crystal & symmetry & system & theory & remark & ⁷³Ge Fermi contact hyperfine interaction [MHz] & uniaxial part (A∥ − A_iso)/2 of the Ge-73 hyperfine tensor [MHz] \\
\hline
diamond-cubic Ge & Fd-3m & C on Ge's site next to interstitial H, at the measured lattice, charge 0, spin 1/2, about C3v symmetry, nucleus: Ge with 4 Ge at 2.43 to 2.45 Å, 3.78 Å from the atom with the most spin, mean of 3 alike & r2SCAN on HSE06 geometries & the isotropic part lacks core polarization & -17.1 & -1.76 \\